According to PBEsol+SOC, Ir₂ZnAl (space group No. 123) has a superconducting T_c for a Coulomb pseudopotential of 0.10 of 0.00 K and a superconducting T_c for a Coulomb pseudopotential of 0.16 of 0.00 K.
According to DFT-r2SCAN, Sc4Se3S (space group Cmmm) has a superconducting T_c for a Coulomb pseudopotential of 0.10 of 3.0 K and a superconducting T_c for a Coulomb pseudopotential of 0.16 of 1.1 K.